r2SCAN+rVV10 gives Sr2YBiO2Te3 (space group Cm) (remark: doubtful: it includes the strain energy of another functional's geometry) a ΔEf of -2.04 eV atom⁻¹.

DFT (r2SCAN) gives PbPt10Si (space group Pmmm, orthorhombic) a ΔEf of -0.12 eV atom⁻¹.

MACE-MPA-0 (machine-learned potential) predicts that Bi3NiRh4Sr2 (space group P-4m2, tetragonal) has a ΔEf of -0.33 eV atom⁻¹.

r2SCAN+D3(BJ) gives TiTa2VS8 (space group P2/m) a ΔEf of -1.33 eV atom⁻¹.

DFT (r2SCAN) gives Ti2Au3 (space group Cmcm) a ΔEf of -0.48 eV atom⁻¹.

DFT (r2SCAN) predicts that Ni4Ti3 (space group I4/mmm, tetragonal) has a ΔEf of -0.32 eV atom⁻¹.

PET-OMat-S (machine-learned potential) gives As3In7P2Sb2 (space group R3m, rhombohedral) a ΔEf of -0.17 eV atom⁻¹.

DFT (PBEsol) gives AsP3Zr4 (space group Pm-3m, cubic) (remark: doubtful) a ΔEf of -1.36 eV atom⁻¹.

hybrid DFT (HSE06) predicts that SrCa3Pt2Pd (space group R-3m) (R-3m order with 50% unlike pairs) (remark: doubtful: it includes the strain energy of another functional's geometry) has a ΔEf of -0.80 eV atom⁻¹.

DFT (PBEsol) gives FeMn4Pt4 (space group I4/mmm, tetragonal) (remark: doubtful) a ΔEf of -0.14 eV atom⁻¹.

optB86b-vdW gives Ag2IrMo2Pt3 (space group Pmm2, orthorhombic) (remark: doubtful: it includes the strain energy of another functional's geometry) a ΔEf of 0.02 eV atom⁻¹.

DFT (PBEsol) predicts that C3Ti3V (space group Cmcm, orthorhombic) has a ΔEf of -0.78 eV atom⁻¹.

DFT-LDA predicts that InSbTe3 (space group P3m1, trigonal) (remark: doubtful: it includes the strain energy of another functional's geometry) has a ΔEf of -0.16 eV atom⁻¹.

DFT (r2SCAN) gives Sn3Si (space group Imm2) a ΔEf of 0.13 eV atom⁻¹.

DFT (r2SCAN) predicts that Ba3CaO4 (space group Cmmm) (remark: doubtful: two programs disagree under PBEsol) has a ΔEf of -2.83 eV atom⁻¹.

DFT (r2SCAN) gives Ti5Mn4Co (space group P4/mmm) (remark: doubtful: it includes the strain energy of another functional's geometry) a ΔEf of -0.13 eV atom⁻¹.

DFT (r2SCAN) gives AgCuHgGeTe4 (space group C2) (C2 order) (remark: doubtful: it includes the strain energy of another functional's geometry) a ΔEf of -0.08 eV atom⁻¹.

PET-MAD-S 1.6 (machine-learned potential) predicts that S3SnTa2Te3 (space group Cm, monoclinic) (remark: doubtful: it includes the strain energy of another functional's geometry) has a ΔEf of -0.64 eV atom⁻¹.

TM gives Ga2In3PSb4 (space group Imm2, orthorhombic) (remark: doubtful: it includes the strain energy of another functional's geometry) a ΔEf of -0.04 eV atom⁻¹.

mBEEF gives NbO6Ti2 (space group P-31m, trigonal) a ΔEf of -3.09 eV atom⁻¹.

DFT (r2SCAN) predicts that PbMn4Se2Te3 (space group I-4m2) has a ΔEf of -0.60 eV atom⁻¹.

DFT (PBEsol) gives S2Sc4Se (space group R-3m, rhombohedral) a ΔEf of -1.63 eV atom⁻¹.

DFT (PBEsol) gives GaN2Ni4Zn (space group P-6m2, hexagonal) a ΔEf of 0.11 eV atom⁻¹.

WC predicts that B4CoMnNi2 (space group Pm, monoclinic) (remark: doubtful: it includes the strain energy of another functional's geometry) has a ΔEf of -0.38 eV atom⁻¹.